Simulation summary

Q: What does PBEsol give for an isolated sheet of CdSnI4?
A: The computed smallest direct gap is 2.120 eV.